First-principles data

formula	symmetry	system	theory	mean magnitude of m_s(Zr) inside atomic spheres [μB]	mean magnitude of m_s(Mn) inside atomic spheres [μB]	mean magnitude of m_s(Ir) inside atomic spheres [μB]
ZrIr0.25Mn0.75Ge	Pnma	random solid solution	r2SCAN	0.14	3.43	0.06